First-principles data

a shorted capacitor of polar (Pca21) Hf0.5Zr0.5O2 (001) between Ti-ended TiN(111) electrodes (8 cation planes thick, ordered alloy, rock-salt TiN strained to fit the film, abrupt single-domain model, polarization counted from cubic fluorite, with 1/2 O added and 1/2 H added for each outermost cation at its top interface, polarized toward the top interface, planes counted from the interface that the polarization points away from) was studied in r2SCAN+rVV10 (remark: not checked against measurements), where its out-of-plane polar cation-anion offset in cation plane 8 equals 0.05 Å.